First-principles data

Compound, Symmetry, System, Functional, Remark, Result
Fe4Co3Ni, "I4/mmm, tetragonal", with the lattice vectors of Fe4Co3Pt, DFT (PBEsol), -, "density of states within about 0.2 eV of the Fermi energy 0.948 states/eV per atom; spin polarization around the Fermi energy -68.98 %; maximum local spin moment 2.724 μB; magnetocrystalline anisotropy energy (MAE, easy axis positive) 0.140 meV atom⁻¹; MCA energy density (+ easy axis, − easy plane) 1.922 MJ/m³; orbital moment m_orb of the most strongly magnetic element 0.064 μB"
Hf2N2Se, P63/mmc, "+1.6% biaxial strain in the (0001) plane, other dimensions held", DFT (PBEsol), -, calculated Eg^dir 1.720 eV
YAgPb, "P6_3/mmc, hexagonal", -, SevenNet-0 (machine-learned potential), doubtful: it relaxed to a cell whose proportions differ from the given one's by over 8%, K0 67 GPa
Hf6SnBi2, "P-62m, hexagonal", -, DFT (PBEsol), -, cell volume per atom 22 A^3/atom
Ti3Mo3C4, "P3m1, trigonal", -, PET-OMat-S (machine-learned potential), -, lowest zone-center optical phonon frequency (negative if imaginary) -63.25 1/cm
beta-MoB, -, -, r²SCAN+D3(BJ)-ATM, "doubtful: the k-mesh, or the interpolation on it, may be too coarse", density of states within about 0.2 eV of the Fermi energy 0.425 states/eV per atom; average band velocity magnitude at EF 6.000 10⁵ m/s
CsTlNaYCl6, "F-43m, cubic", -, DFT (PBEsol), doubtful, directionally averaged hole effective mass (harmonic mean) 1.760 m0
GaAl3BP5, "R3m, rhombohedral", -, PET-MAD-S 1.6 (machine-learned potential), -, enthalpy of formation -0.5 eV atom⁻¹